Relaxed structures from a DFT study of Be on Si's site at the Frank partial of interstitial type in Si (Fd-3m)

They can include metastable forms and reference structures, such as a clean host or a free molecule. Learned potentials proposed many of the starting structures, and made any amorphous part.

The defect in the dipole's cell (BeSi623), relaxed in r2SCAN:
624
Lattice="20.0514 -20.3168 -0.0005 20.2121 20.3168 -0.0013 0 0 15.3992" pbc="T T T"
Si 25.355 -12.402 0.016
Si 18.651 -9.758 0.017
Si 14.122 -9.157 0.005
Si 20.901 -9.012 0.034
Si 14.141 -6.766 0.042
Si 25.575 6.797 0.037
Si 18.8 9.018 0.035
Si 25.583 9.188 0
Si 21.048 9.77 0.013
Si 14.329 12.398 0.023
Si 25.37 -10.06 0.051
Si 27.655 -9.537 0.093
Si 27.649 -7.158 0.106
Si 20.933 -6.66 0.069
Si 29.906 -6.566 0.122
Si 23.215 -5.979 0.086
Si 16.378 -5.895 0.063
Si 23.27 -3.602 0.117
Si 16.396 -3.515 0.111
Si 25.571 -2.93 0.129
Si 11.804 -2.811 0.118
Si 18.679 -2.737 0.116
Si 25.825 -0.537 0.094
Si 21.067 2.749 0.112
Si 27.975 2.815 0.107
Si 23.348 3.526 0.097
Si 16.462 3.601 0.13
Si 23.345 5.91 0.054
Si 16.501 5.977 0.092
Si 9.778 6.554 0.126
Si 18.781 6.667 0.07
Si 12.042 7.137 0.113
Si 12.036 9.519 0.097
Si 14.32 10.053 0.055
Si 29.915 -4.169 0.183
Si 18.746 -0.366 0.178
Si 21.035 0.375 0.169
Si 14.174 2.892 0.16
Si 9.758 4.158 0.172
Si 14.185 0.471 0.273
Si 11.92 -0.296 0.425
Be 28.198 0.472 0.501
Si 8.289 -1.337 1.473
Si 6.001 -1.135 1.601
Si 33.665 1.157 1.634
Si 31.386 1.41 1.561
Si 35.78 -1.943 1.745
Si 33.657 -1.108 1.678
Si 5.943 1.126 1.657
Si 3.831 1.953 1.744
Si 37.786 1.98 1.742
Si 22.066 18.35 1.737
Si 19.723 -19.148 1.757
Si 17.552 -15.995 1.843
Si 6.381 -4.762 1.842
Si 8.502 -3.631 1.841
Si 22.12 16.009 1.838
Si 19.916 19.158 1.758
Si 24.113 -16.065 1.872
Si 19.748 -15.206 1.859
Si 26.441 -13.258 1.941
Si 13.086 -13.189 1.875
Si 19.751 -12.874 1.899
Si 15.269 -12.221 1.893
Si 21.986 -12.149 1.918
Si 15.279 -9.865 1.927
Si 10.812 -9.563 1.895
Si 17.509 -9.012 1.945
Si 10.859 -7.186 1.889
Si 33.316 -4.735 1.909
Si 35.61 -4.247 1.875
Si 31.186 3.707 1.852
Si 6.359 4.734 1.898
Si 33.311 4.804 1.852
Si 28.845 7.234 1.891
Si 22.199 9.03 1.94
Si 28.89 9.609 1.894
Si 24.425 9.895 1.922
Si 17.7 12.153 1.919
Si 24.429 12.251 1.887
Si 19.934 12.883 1.897
Si 26.612 13.23 1.867
Si 13.243 13.255 1.947
Si 19.927 15.214 1.857
Si 28.74 -10.451 2.024
Si 22.012 -9.813 1.957
Si 24.288 -9.19 1.978
Si 30.993 -7.499 2.034
Si 24.315 -6.826 2.011
Si 17.531 -6.65 1.983
Si 26.595 -6.214 2.035
Si 12.983 -6.027 1.97
Si 19.797 -5.877 1.997
Si 12.975 -3.592 2.032
Si 19.841 -3.511 2.033
Si 22.139 -2.786 2.041
Si 15.238 -2.735 2.042
Si 22.264 -0.412 2.048
Si 24.609 0.341 2.046
Si 24.543 2.749 2.008
Si 19.904 3.526 2.03
Si 26.785 3.637 1.997
Si 19.927 5.891 1.996
Si 26.733 6.063 1.969
Si 13.11 6.203 2.041
Si 22.19 6.666 1.974
Si 15.391 6.823 2.014
Si 8.694 7.488 2.036
Si 15.409 9.187 1.981
Si 17.684 9.817 1.957
Si 10.953 10.438 2.025
Si 26.652 -3.81 2.065
Si 17.596 0.421 2.107
Si 17.613 2.797 2.054
Si 10.794 3.151 2.132
Si 13.075 3.796 2.076
Si 28.921 -3.139 2.152
Si 15.322 -0.34 2.167
Si 28.863 -0.699 2.376
Si 10.875 0.714 2.426
Si 8.817 -0.068 3.337
Si 30.857 0.077 3.392
Si 5.019 -1.923 3.548
Si 32.532 -1.579 3.64
Si 7.14 1.594 3.579
Si 34.642 1.944 3.581
Si 20.739 -18.345 3.688
Si 2.861 -1.159 3.653
Si 36.802 -1.144 3.668
Si 2.827 1.154 3.668
Si 36.793 1.17 3.664
Si 18.895 18.354 3.683
Si 20.823 -16.003 3.78
Si 23.042 -15.268 3.799
Si 16.463 -15.225 3.776
Si 23.076 -12.954 3.84
Si 16.431 -12.903 3.814
Si 18.644 -12.099 3.829
Si 11.959 -10.222 3.821
Si 9.708 -6.533 3.804
Si 5.175 -4.212 3.758
Si 9.727 -4.144 3.789
Si 32.244 -3.871 3.834
Si 7.443 3.877 3.82
Si 29.964 4.19 3.8
Si 34.507 4.237 3.766
Si 29.989 6.578 3.81
Si 32.125 7.732 3.803
Si 27.741 10.262 3.819
Si 21.048 12.111 3.825
Si 27.783 12.625 3.798
Si 23.259 12.924 3.808
Si 16.608 12.957 3.842
Si 23.218 15.245 3.768
Si 16.633 15.272 3.802
Si 18.849 16.011 3.778
Si 25.356 -12.399 3.867
Si 25.374 -10.056 3.902
Si 18.652 -9.757 3.867
Si 27.658 -9.53 3.945
Si 14.121 -9.158 3.855
Si 20.901 -9.011 3.884
Si 14.141 -6.767 3.891
Si 20.931 -6.659 3.92
Si 23.21 -5.973 3.937
Si 16.379 -5.895 3.911
Si 23.353 3.516 3.928
Si 23.346 5.904 3.897
Si 16.501 5.977 3.94
Si 18.781 6.666 3.917
Si 25.572 6.799 3.885
Si 18.8 9.019 3.883
Si 25.581 9.19 3.852
Si 12.037 9.519 3.947
Si 21.048 9.77 3.862
Si 14.321 10.052 3.905
Si 14.33 12.396 3.872
Si 27.658 -7.149 3.958
Si 29.921 -6.567 3.98
Si 29.936 -4.173 4.029
Si 23.266 -3.596 3.97
Si 16.398 -3.514 3.958
Si 25.553 -2.89 3.989
Si 11.804 -2.811 3.967
Si 18.682 -2.736 3.96
Si 18.768 -0.366 4.004
Si 21.07 0.374 3.979
Si 21.071 2.747 3.951
Si 27.91 2.832 3.953
Si 14.174 2.892 4.008
Si 16.462 3.601 3.976
Si 9.758 4.157 4.022
Si 9.778 6.553 3.976
Si 12.042 7.137 3.963
Si 25.588 -0.465 4.079
Si 14.184 0.471 4.118
Si 11.92 -0.297 4.272
Si 27.846 0.296 4.258
Si 8.284 -1.337 5.324
Si 31.392 1.359 5.359
Si 5.993 -1.135 5.454
Si 5.935 1.126 5.51
Si 33.674 1.152 5.489
Si 19.729 -19.148 5.613
Si 35.841 -1.948 5.613
Si 33.738 -1.109 5.558
Si 3.821 1.951 5.599
Si 37.796 1.979 5.601
Si 22.062 18.351 5.587
Si 19.911 19.157 5.608
Si 24.111 -16.067 5.722
Si 17.555 -15.995 5.695
Si 19.75 -15.206 5.71
Si 13.082 -13.2 5.724
Si 19.752 -12.874 5.75
Si 15.266 -12.227 5.743
Si 10.811 -9.566 5.744
Si 10.858 -7.188 5.738
Si 6.38 -4.76 5.693
Si 35.619 -4.249 5.728
Si 8.501 -3.63 5.691
Si 31.19 3.661 5.695
Si 6.357 4.734 5.747
Si 33.306 4.791 5.7
Si 28.84 7.227 5.741
Si 28.887 9.604 5.743
Si 24.427 12.254 5.738
Si 19.934 12.883 5.747
Si 26.61 13.232 5.718
Si 19.926 15.215 5.708
Si 22.12 16.01 5.688
Si 26.44 -13.258 5.791
Si 21.987 -12.148 5.768
Si 15.276 -9.87 5.777
Si 22.012 -9.813 5.806
Si 24.287 -9.188 5.828
Si 17.505 -9.017 5.795
Si 17.525 -6.655 5.833
Si 12.983 -6.028 5.819
Si 19.788 -5.882 5.847
Si 33.326 -4.735 5.756
Si 19.926 5.889 5.842
Si 26.724 6.054 5.813
Si 22.188 6.663 5.819
Si 22.198 9.028 5.787
Si 15.411 9.186 5.831
Si 17.685 9.816 5.806
Si 24.422 9.897 5.772
Si 17.701 12.153 5.769
Si 13.249 13.255 5.798
Si 28.741 -10.45 5.873
Si 31 -7.503 5.888
Si 24.312 -6.824 5.859
Si 26.592 -6.208 5.882
Si 26.632 -3.8 5.911
Si 12.975 -3.592 5.881
Si 19.827 -3.518 5.884
Si 22.115 -2.789 5.893
Si 15.239 -2.735 5.889
Si 22.155 -0.411 5.939
Si 17.603 0.42 5.941
Si 24.487 2.75 5.875
Si 17.613 2.796 5.899
Si 19.903 3.524 5.874
Si 26.742 3.613 5.868
Si 13.076 3.795 5.925
Si 13.112 6.202 5.89
Si 15.392 6.822 5.864
Si 8.694 7.488 5.886
Si 10.956 10.436 5.877
Si 28.906 -3.151 5.982
Si 15.327 -0.341 6.008
Si 24.42 0.353 5.964
Si 10.796 3.15 5.981
Si 28.824 -0.71 6.279
Si 10.879 0.713 6.274
Si 8.821 -0.068 7.184
Si 30.856 0.08 7.217
Si 5.009 -1.922 7.401
Si 7.144 1.594 7.426
Si 34.64 1.945 7.436
Si 32.526 -1.583 7.469
Si 2.848 -1.159 7.51
Si 36.828 -1.142 7.54
Si 2.817 1.153 7.527
Si 36.791 1.171 7.52
Si 18.913 18.354 7.548
Si 20.727 -18.348 7.553
Si 20.822 -16.005 7.632
Si 23.041 -15.269 7.65
Si 16.462 -15.227 7.627
Si 5.173 -4.21 7.609
Si 9.728 -4.144 7.638
Si 29.966 4.175 7.64
Si 34.506 4.237 7.618
Si 27.783 12.623 7.646
Si 23.216 15.247 7.62
Si 18.851 16.011 7.631
Si 23.075 -12.955 7.691
Si 16.43 -12.905 7.664
Si 25.355 -12.4 7.716
Si 18.643 -12.1 7.678
Si 11.957 -10.226 7.67
Si 18.65 -9.759 7.716
Si 14.119 -9.162 7.704
Si 20.899 -9.013 7.734
Si 14.138 -6.77 7.741
Si 9.709 -6.534 7.653
Si 32.243 -3.874 7.677
Si 7.444 3.877 7.668
Si 29.988 6.566 7.654
Si 25.565 6.795 7.732
Si 32.123 7.726 7.651
Si 18.8 9.017 7.734
Si 25.58 9.188 7.698
Si 21.048 9.767 7.712
Si 27.74 10.26 7.667
Si 21.047 12.11 7.676
Si 14.334 12.395 7.723
Si 23.257 12.926 7.659
Si 16.611 12.956 7.695
Si 16.636 15.27 7.656
Si 25.373 -10.057 7.75
Si 27.658 -9.53 7.792
Si 27.654 -7.147 7.804
Si 20.926 -6.662 7.769
Si 29.917 -6.563 7.825
Si 23.204 -5.976 7.785
Si 16.373 -5.898 7.761
Si 23.249 -3.6 7.818
Si 16.39 -3.518 7.809
Si 25.533 -2.891 7.838
Si 11.806 -2.812 7.816
Si 18.67 -2.739 7.812
Si 21.046 2.749 7.807
Si 27.897 2.833 7.811
Si 23.322 3.532 7.791
Si 16.465 3.599 7.826
Si 23.334 5.913 7.752
Si 16.502 5.975 7.791
Si 9.779 6.552 7.824
Si 18.782 6.664 7.767
Si 12.044 7.135 7.813
Si 12.039 9.517 7.798
Si 14.322 10.051 7.756
Si 29.933 -4.165 7.871
Si 25.526 -0.467 7.927
Si 18.722 -0.367 7.868
Si 20.994 0.377 7.852
Si 14.176 2.891 7.858
Si 9.759 4.156 7.871
Si 14.193 0.47 7.966
Si 11.926 -0.297 8.12
Si 27.776 0.31 8.116
Si 8.288 -1.337 9.171
Si 31.365 1.357 9.205
Si 5.998 -1.135 9.3
Si 33.65 1.153 9.336
Si 33.713 -1.108 9.404
Si 5.944 1.126 9.358
Si 3.832 1.952 9.446
Si 19.705 -19.148 9.478
Si 17.549 -15.999 9.549
Si 6.381 -4.76 9.541
Si 8.502 -3.631 9.54
Si 35.821 -1.945 9.465
Si 37.762 1.974 9.473
Si 31.184 3.659 9.544
Si 22.119 16.01 9.541
Si 22.055 18.352 9.451
Si 19.902 19.157 9.481
Si 24.113 -16.066 9.572
Si 19.746 -15.209 9.561
Si 26.441 -13.259 9.64
Si 13.08 -13.202 9.573
Si 19.749 -12.877 9.6
Si 15.263 -12.23 9.591
Si 21.984 -12.151 9.618
Si 15.274 -9.872 9.626
Si 10.81 -9.568 9.593
Si 17.502 -9.019 9.644
Si 10.857 -7.189 9.588
Si 33.321 -4.735 9.604
Si 35.614 -4.247 9.578
Si 6.359 4.734 9.597
Si 33.302 4.788 9.55
Si 28.84 7.221 9.588
Si 22.197 9.03 9.641
Si 28.887 9.6 9.59
Si 24.422 9.895 9.62
Si 17.7 12.153 9.623
Si 24.427 12.252 9.585
Si 19.934 12.883 9.599
Si 26.61 13.232 9.566
Si 13.247 13.255 9.647
Si 19.926 15.215 9.561
Si 28.741 -10.453 9.719
Si 22.008 -9.816 9.655
Si 24.284 -9.192 9.676
Si 30.998 -7.5 9.735
Si 24.306 -6.829 9.706
Si 17.522 -6.657 9.683
Si 26.586 -6.215 9.729
Si 12.982 -6.029 9.669
Si 19.784 -5.885 9.697
Si 12.974 -3.593 9.732
Si 19.818 -3.522 9.734
Si 22.104 -2.793 9.745
Si 15.237 -2.736 9.742
Si 24.47 2.751 9.724
Si 19.898 3.526 9.735
Si 26.725 3.62 9.718
Si 19.924 5.891 9.697
Si 26.718 6.058 9.663
Si 13.112 6.201 9.74
Si 22.186 6.666 9.678
Si 15.393 6.821 9.714
Si 8.695 7.486 9.733
Si 15.411 9.186 9.682
Si 17.686 9.816 9.658
Si 10.955 10.437 9.725
Si 26.618 -3.808 9.754
Si 28.89 -3.156 9.825
Si 22.119 -0.415 9.786
Si 17.59 0.42 9.81
Si 24.371 0.353 9.804
Si 17.609 2.796 9.756
Si 10.796 3.15 9.831
Si 13.077 3.794 9.775
Si 15.32 -0.341 9.869
Si 28.8 -0.718 10.117
Si 10.882 0.713 10.123
Si 8.823 -0.069 11.032
Si 30.818 0.081 11.063
Si 5.022 -1.924 11.249
Si 32.496 -1.581 11.317
Si 7.148 1.594 11.276
Si 34.557 1.928 11.323
Si 20.742 -18.346 11.393
Si 2.865 -1.159 11.357
Si 36.774 -1.145 11.413
Si 2.83 1.153 11.371
Si 36.73 1.169 11.39
Si 18.874 18.357 11.412
Si 20.824 -16.004 11.481
Si 23.042 -15.268 11.499
Si 16.454 -15.233 11.477
Si 23.075 -12.955 11.54
Si 16.423 -12.91 11.514
Si 18.637 -12.104 11.528
Si 11.957 -10.224 11.519
Si 9.708 -6.534 11.502
Si 5.176 -4.213 11.458
Si 9.728 -4.144 11.487
Si 32.234 -3.874 11.524
Si 7.445 3.878 11.518
Si 29.962 4.174 11.488
Si 34.494 4.228 11.471
Si 29.988 6.568 11.504
Si 32.122 7.728 11.499
Si 25.58 9.19 11.547
Si 27.74 10.26 11.515
Si 21.048 12.111 11.526
Si 27.784 12.623 11.494
Si 23.26 12.923 11.508
Si 16.607 12.959 11.546
Si 23.219 15.244 11.469
Si 16.63 15.274 11.508
Si 18.845 16.012 11.483
Si 25.355 -12.402 11.565
Si 25.372 -10.06 11.599
Si 18.647 -9.763 11.566
Si 27.658 -9.539 11.639
Si 14.119 -9.161 11.554
Si 20.896 -9.017 11.583
Si 27.654 -7.161 11.645
Si 14.139 -6.769 11.591
Si 20.922 -6.666 11.618
Si 23.2 -5.983 11.634
Si 16.375 -5.897 11.612
Si 23.339 5.91 11.607
Si 16.501 5.977 11.642
Si 18.781 6.666 11.621
Si 25.567 6.799 11.587
Si 18.8 9.018 11.585
Si 12.038 9.518 11.647
Si 21.048 9.769 11.564
Si 14.321 10.053 11.606
Si 14.329 12.398 11.574
Si 29.912 -6.567 11.673
Si 29.922 -4.167 11.712
Si 23.244 -3.608 11.666
Si 16.392 -3.517 11.661
Si 25.526 -2.905 11.685
Si 11.805 -2.811 11.667
Si 18.673 -2.738 11.666
Si 25.473 -0.48 11.741
Si 18.736 -0.366 11.731
Si 21.019 0.376 11.725
Si 21.057 2.749 11.665
Si 14.174 2.891 11.71
Si 27.875 2.854 11.662
Si 23.337 3.526 11.658
Si 16.462 3.6 11.68
Si 9.759 4.157 11.721
Si 9.779 6.553 11.675
Si 12.043 7.136 11.662
Si 14.186 0.471 11.822
Si 27.698 0.33 11.914
Si 11.922 -0.297 11.974
Si 8.292 -1.337 13.021
Si 31.208 1.316 13.108
Si 6.003 -1.135 13.15
Si 5.946 1.125 13.207
Si 33.53 1.146 13.23
Si 19.723 -19.149 13.311
Si 35.741 -1.933 13.34
Si 33.603 -1.111 13.301
Si 3.834 1.953 13.294
Si 37.786 1.977 13.298
Si 22.067 18.349 13.29
Si 19.917 19.157 13.315
Si 24.114 -16.065 13.421
Si 17.551 -15.997 13.395
Si 19.747 -15.207 13.41
Si 13.073 -13.204 13.423
Si 19.749 -12.876 13.449
Si 15.259 -12.231 13.441
Si 10.811 -9.564 13.442
Si 10.858 -7.187 13.437
Si 6.382 -4.762 13.392
Si 35.604 -4.243 13.429
Si 8.503 -3.631 13.39
Si 31.159 3.652 13.404
Si 6.36 4.734 13.447
Si 33.287 4.783 13.396
Si 28.843 7.23 13.437
Si 28.888 9.606 13.438
Si 24.429 12.251 13.436
Si 19.934 12.883 13.448
Si 26.612 13.23 13.416
Si 19.926 15.214 13.409
Si 22.121 16.008 13.389
Si 26.441 -13.259 13.49
Si 21.985 -12.151 13.467
Si 15.274 -9.872 13.476
Si 22.008 -9.817 13.505
Si 24.285 -9.196 13.526
Si 17.503 -9.018 13.494
Si 17.525 -6.655 13.533
Si 12.982 -6.028 13.519
Si 19.79 -5.883 13.548
Si 33.312 -4.732 13.455
Si 19.926 5.891 13.548
Si 26.726 6.061 13.51
Si 22.188 6.667 13.528
Si 22.199 9.03 13.491
Si 15.41 9.187 13.532
Si 17.685 9.816 13.507
Si 24.425 9.894 13.472
Si 17.7 12.152 13.471
Si 13.24 13.257 13.499
Si 28.739 -10.452 13.571
Si 30.991 -7.501 13.586
Si 24.307 -6.834 13.554
Si 26.591 -6.24 13.571
Si 26.619 -3.842 13.595
Si 12.974 -3.592 13.582
Si 19.829 -3.518 13.586
Si 22.122 -2.792 13.6
Si 15.238 -2.735 13.593
Si 24.516 2.747 13.584
Si 17.611 2.797 13.607
Si 19.901 3.526 13.587
Si 26.768 3.633 13.608
Si 13.076 3.795 13.626
Si 13.111 6.203 13.591
Si 15.391 6.823 13.564
Si 8.694 7.486 13.584
Si 10.952 10.436 13.574
Si 28.89 -3.155 13.674
Si 22.179 -0.415 13.658
Si 15.321 -0.34 13.72
Si 24.47 0.339 13.694
Si 17.593 0.421 13.663
Si 10.795 3.152 13.681
Si 28.496 -0.73 13.95
Si 10.879 0.714 13.975
Si 8.823 -0.069 14.884
Si 5.022 -1.924 15.097
Si 30.579 0.131 15.058
Si 7.147 1.594 15.127
Si 34.613 1.947 15.118
Si 20.741 -18.345 15.238
Si 32.34 -1.569 15.207
Si 2.864 -1.159 15.203
Si 36.804 -1.143 15.232
Si 2.829 1.153 15.218
Si 36.77 1.171 15.206
Si 18.896 18.353 15.24
Si 20.824 -16.004 15.33
Si 23.042 -15.268 15.349
Si 16.457 -15.227 15.324
Si 5.176 -4.213 15.307
Si 9.728 -4.144 15.338
Si 29.957 4.218 15.347
Si 34.497 4.239 15.312
Si 27.785 12.623 15.346
Si 23.22 15.244 15.318
Si 18.846 16.01 15.329
Si 23.075 -12.955 15.39
Si 16.427 -12.904 15.362
Si 18.641 -12.099 15.377
Si 11.96 -10.217 15.369
Si 9.709 -6.534 15.353
Si 32.226 -3.881 15.382
Si 7.444 3.878 15.369
Si 29.998 6.591 15.355
Si 32.128 7.739 15.352
Si 27.743 10.259 15.366
Si 21.048 12.111 15.375
Si 23.26 12.923 15.358
Si 16.607 12.958 15.392
Si 16.63 15.272 15.352
